Calculated properties

orthorhombic SrCaNi2Zn [#44] was studied in DFT (PBEsol), where its density of states within about 0.2 eV of the Fermi energy equals 0.535 states/eV per atom, its isotropic shear modulus μ (Hill approximation) equals 28.69 GPa, its isotropic Young's modulus in the Voigt–Reuss–Hill (VRH) scheme equals 73.78 GPa, its polycrystalline Poisson's ratio ν (Hill average) equals 0.286, its polycrystalline longitudinal elastic wave velocity vl equals 4.272 km s⁻¹ and its polycrystalline transverse sound velocity equals 2.340 km s⁻¹. Within r²SCAN+rVV10, Pd5Mn [Cmmm] is found to have a density of states within about 0.2 eV of the Fermi energy of 0.733 states/eV per atom, a spin polarisation in the vicinity of the Fermi level of -24.73 % and a highest spin magnetic moment among all atomic sites of 4.244 μ_B. Within r2SCAN meta-GGA, tetragonal BaAu2Sn2 [#139] is found to have a density of states within about 0.2 eV of the Fermi energy of 0.427 states/eV per atom. Within r²SCAN+D3(BJ), Pt2Cu3 [R-3m] (+1.2% biaxial strain in the (0001) plane) is found to have a density of states within about 0.2 eV of the Fermi energy of 0.363 states/eV per atom, a strain energy of 4.298 meV atom⁻¹ and an average in-plane normal stress (+ tensile, − compressive) of 4.257 GPa. Within HSE06 hybrid DFT, orthorhombic Hf2Zn2Sn [#65] is found to have a density of states within about 0.2 eV of the Fermi energy of 0.412 states/eV per atom. rhombohedral TiTaW2Mo4 [#166] was studied in MS-PBEl, where its density of states within about 0.2 eV of the Fermi energy equals 0.582 states/eV per atom. tetragonal MgFePt2 [#123] (+1% biaxial (001) strain at constant perpendicular cell length) was studied in rVV10, where its density of states within about 0.2 eV of the Fermi energy equals 0.546 states/eV per atom, its average Fermi velocity equals 4.746 10⁵ m/s, its spin polarisation in the vicinity of the Fermi level equals -52.52 %, its highest spin magnetic moment among all atomic sites equals 3.107 μ_B, its strain energy equals 3.072 meV atom⁻¹ and its average in-plane normal stress (+ tensile, − compressive) equals 3.159 GPa. Within r2SCAN meta-GGA, ErAu5 [F-43m] is found to have a density of states within about 0.2 eV of the Fermi energy of 1.720 states/eV per atom, a spin polarisation in the vicinity of the Fermi level of -71.63 % and a highest spin magnetic moment among all atomic sites of 2.585 μ_B. Within HSE06 hybrid DFT, tetragonal ZrTiPd [#129] is found to have a density of states within about 0.2 eV of the Fermi energy of 0.584 states/eV per atom. tetragonal Ti2MoNi [#123] was studied in WC, where its density of states within about 0.2 eV of the Fermi energy equals 0.936 states/eV per atom. tetragonal YPt3P [#99] was studied in r2SCAN meta-GGA, where its density of states within about 0.2 eV of the Fermi energy equals 0.435 states/eV per atom, its isotropically averaged Drude plasma energy equals 4.082 eV, its ωp (basal plane) equals 3.979 eV, its Drude plasma energy ħω_p along the c axis equals 4.282 eV, its ρ0λ averaged over transport directions equals 16.70 10⁻¹⁶ Ω m² and its product of resistivity and electron mean free path in the ab plane equals 16.83 10⁻¹⁶ Ω m². Within DFT-LDA, monoclinic SrMoF6 [#12] (biaxial ε∥ = +1.5%, (100) plane) is found to have a density of states within about 0.2 eV of the Fermi energy of 0.909 states/eV per atom, a spin polarisation in the vicinity of the Fermi level of 100 % and a highest spin magnetic moment among all atomic sites of 1.628 μ_B. Zr3MnO [Pm-3m] was studied in PBEsol+U, where its density of states within about 0.2 eV of the Fermi energy equals 0.960 states/eV per atom, its spin polarisation in the vicinity of the Fermi level equals -33.99 % and its highest spin magnetic moment among all atomic sites equals 4.285 μ_B. cubic TiV2Au [#216] was studied in vdW-DF-C09, where its density of states within about 0.2 eV of the Fermi energy equals 1.240 states/eV per atom and its average Fermi velocity equals 2.211 10⁵ m/s. hexagonal CdSc4C2S [#187] (at the lattice parameters of MgSc4C2S) was studied in HSE06 hybrid DFT, where its density of states within about 0.2 eV of the Fermi energy equals 0.331 states/eV per atom. Within r²SCAN+SOC, monoclinic Ag2Te2S [#12] is found to have a density of states within about 0.2 eV of the Fermi energy of 0.446 states/eV per atom. Co2Ni2GeSi [P4mm] was studied in DFT (PBEsol), where its density of states within about 0.2 eV of the Fermi energy equals 1.177 states/eV per atom, its spin polarisation in the vicinity of the Fermi level equals -38.34 %, its isotropic shear modulus μ (Hill approximation) equals 49.75 GPa, its isotropic Young's modulus in the Voigt–Reuss–Hill (VRH) scheme equals 138.0 GPa, its single-crystal elastic constant C11 equals 231.3 GPa and its single-crystal elastic constant C12 equals 200.5 GPa. tetragonal CaMg2Hg2 [#139] (at the lattice parameters of CaMg2Au2) was studied in DFT (PBEsol), where its density of states within about 0.2 eV of the Fermi energy equals 0.485 states/eV per atom. Within DFT (PBEsol), hexagonal Sc3GaC [#194] is found to have a density of states within about 0.2 eV of the Fermi energy of 0.305 states/eV per atom, an isotropic shear modulus μ (Hill approximation) of 45.73 GPa, an isotropic Young's modulus in the Voigt–Reuss–Hill (VRH) scheme of 113.9 GPa, a single-crystal elastic constant C11 of 183.8 GPa, a single-crystal elastic constant C12 of 35.66 GPa and a single-crystal elastic constant C13 of 33.16 GPa. Within DFT-LDA, monoclinic Mo2SeTe3 [#6] is found to have a density of states within about 0.2 eV of the Fermi energy of 0.372 states/eV per atom. Within mBEEF, rhombohedral Y2SbTe [#160] is found to have a density of states within about 0.2 eV of the Fermi energy of 0.591 states/eV per atom and an average Fermi velocity of 3.578 10⁵ m/s. Y2Ir3Ga [R-3m] was studied in optB88-vdW, where its density of states within about 0.2 eV of the Fermi energy equals 0.548 states/eV per atom. Within r2SCAN meta-GGA, WRuCoIr [Pmmm] is found to have a density of states within about 0.2 eV of the Fermi energy of 0.438 states/eV per atom and an average Fermi velocity of 5.228 10⁵ m/s. Within BEEF-vdW, trigonal HfTiSe2Te2 [#164] (under uniaxial strain of +1% in the [11-20] direction) is found to have a density of states within about 0.2 eV of the Fermi energy of 0.485 states/eV per atom, a strain energy of 0.474 meV atom⁻¹ and a uniaxial tensile stress (negative in compression) of 0.718 GPa. orthorhombic SrZnInGa2 [#44] was studied in N12, where its density of states within about 0.2 eV of the Fermi energy equals 0.289 states/eV per atom. CuSn2 [Fm-3m] (on the lattice of PdSn2) was studied in WC (remark: doubtful), where its density of states within about 0.2 eV of the Fermi energy equals 0.517 states/eV per atom and its average Fermi velocity equals 10.60 10⁵ m/s. Within WC, tetragonal CaZnIn [#139] is found to have a density of states within about 0.2 eV of the Fermi energy of 0.486 states/eV per atom. Within HISS, tetragonal W5Mo3 [#115] (remark: doubtful) is found to have a density of states within about 0.2 eV of the Fermi energy of 0.211 states/eV per atom. SrMgPt2Si2 [P-3m1] was studied in DFT-LDA, where its density of states within about 0.2 eV of the Fermi energy equals 0.370 states/eV per atom. Within HSE06 hybrid DFT, monoclinic Ga3AlN2Sb2 [#8] (remark: doubtful) is found to have a density of states within about 0.2 eV of the Fermi energy of 0.090 states/eV per atom. TiRuRhMg [F-43m] was studied in HSE06 hybrid DFT, where its density of states within about 0.2 eV of the Fermi energy equals 0.456 states/eV per atom and its average Fermi velocity equals 6.619 10⁵ m/s. tetragonal dinickel boride [#140] (P = 1.5 GPa) was studied in r2SCAN meta-GGA, where its density of states within about 0.2 eV of the Fermi energy equals 0.576 states/eV per atom.